Calculated properties

Al$_4$Mg$_3$C$_4$S [P6$_3$/mmc] was studied in r²SCAN, where its formation enthalpy equals -0.38 eV per atom.
PtAu2Al6 [I4/mcm] was studied in r²SCAN, where its minimum plasma energy over polarizations equals 6.67 eV and its ratio of the second-largest to the largest principal plasma energy equals 1.
Within Boltzmann transport at a constant relaxation time (r²SCAN's bands fitted to HSE06's, with spin-orbit coupling), Sc2O2Se [I4/mmm] (temperature: 600, bands: hse06, doping: 21) is found to have a thermoelectric power for 10²¹ electrons/cm³ at 600 K assuming a constant relaxation time of -106 μV/K, an electron conductivity effective mass at n = 10²¹ cm⁻³ and 600 K of 1.63 m₀, a N$_v$*K* at 600 K for an electron density of 10²¹ cm⁻³ of 1.3, a power factor S²σ at optimal electron doping at 600 K for a relaxation time of 10 fs of 22.6 μW/(cm K²), a maximum n-type power factor along the best axis at 600 K (τ = 10 fs) of 33.8 μW/(cm K²) and a ratio of the maximum n-type power factor along the best axis to the worst-axis power factor at the same carrier concentration and 600 K of 518.7.
Sn$_7$In$_2$AuIr$_8$Ta$_9$ [I$\bar{4}$m2] was studied in HSE06, where its calculated E$_g$^dir equals 1.47 eV.
Within r²SCAN, CoAlB$_2$O$_6$ [R32] is found to have a magnetic moment per atom of 0.00 Bohr magnetons per atom.
Sc$_2$NS [P6$_3$/mmc] was studied in r²SCAN, where its phonon-limited resistivity at 300 K along the most conductive direction (r2SCAN) equals 18.98 uOhm cm, its ratio of the largest to the smallest principal resistivity calculated with r2SCAN equals 8.44, its Ziman resistivity ρ$_e$-ph at T = 77 K (r²SCAN) equals 1.35 uOhm cm, its phonon-limited (1/ρ)(dρ/dT) at T = 300 K from r2SCAN equals 0.450 % per K, its Drude momentum relaxation time at T = 300 K calculated with r²SCAN equals 12.3 fs and its r2SCAN plasma frequency equals 3.85 eV.
Within the Boltzmann equation for a metal (r²SCAN, scaled by Ziman's formula, with PBEsol's spin-orbit correction), Be$_2$PtPd [P4/mmm] (spin-orbit: if heavy) is found to have an electron-phonon resistivity at 77 K in the Ziman approximation of 1.14 uOhm cm.
Au$_6$Ni [R$\bar{3}$m] was studied in r²SCAN, where its density equals 17.61 g/cm³, its ΔE vs. competing phases equals 89 meV/atom, its crystal binding energy relative to isolated atoms equals 3.51 eV per atom and its electronic density of states at the Fermi level N(E$_F$) equals 0.37 per eV per atom.
Within r²SCAN, PbPtTi$_6$ [Pm$\bar{3}$] is found to have a K$_0$ of 132 GPa.
Within r²SCAN, Ni$_3$CoSi$_8$ [C2/m] is found to have a formation enthalpy of -0.40 eV per atom.
Within PBEsol, In$_2$NbZr$_2$Ca [P4/mmm] is found to have a calculated band-gap energy of 0.00 eV.
Cs$_3$Na$_3$Be$_3$B$_4$O$_{12}$ [R3m] was studied in PBEsol, where its formation enthalpy equals -2.27 eV per atom.
Within Boltzmann equation in r²SCAN+U, VSiO$_3$ [R$\bar{3}$] (temperature: 300) (remark: without scattering by spins) is found to have an average lattice thermal conductivity at 300 K (r2SCAN+U) of 32.5 W/m·K, a minimum over directions of the lattice thermal conductivity κ$_l$ at 300 K from Boltzmann transport using r2SCAN with a Hubbard U correction of 31.33 W/m·K and a lattice thermal conductivity anisotropy κ$_{max}$/κ$_{min}$ at 300 K (r2SCAN+U, BTE) of 1.05.
Within HSE06, PbCs$_4$Ge$_3$ [P$\bar{4}$3n] is found to have a calculated band-gap energy of 1.76 eV.
UBiBaKO$_7$ [Ama2] was studied in HSE06, where its magnetic moment per atom equals 0.00 Bohr magnetons per atom.
The (10$\bar{1}$2) surface plane of SnGe$_5$O$_{12}$ [P$\bar{3}$1m] was studied in r²SCAN, where its surface energy γ equals 1.20 J/m2.